Calculated properties

- ordered LiGa1.5Al0.5In (space group Immm): HSE06 hybrid DFT computed band gap 0.00 eV
- NbNO2F6 (space group C2/m): HSE06+D3(BJ) computed band gap 5.96 eV
- Os3Pd4 intermetallic (space group C2/m), in the unit cell of Fe3Pd4: r2SCAN meta-GGA computed band gap 0.00 eV
- Ti3Ru4Ir2Al3 (space group P-3m1): r2SCAN meta-GGA computed band gap 0.00 eV
- TaAlSi (space group P21/m), -0.75% biaxial strain in the (010) plane: BEEF-vdW computed band gap 0.00 eV
- SiSn (space group P3m1), -2.25% biaxial strain in the (0001) plane, other dimensions held: DFT (PBEsol) computed band gap 0.30 eV
- GeTiO3 (space group I4/m): MS0 computed band gap 2.05 eV
- post-perovskite CaRhO3: HSE06 hybrid DFT computed band gap 0.00 eV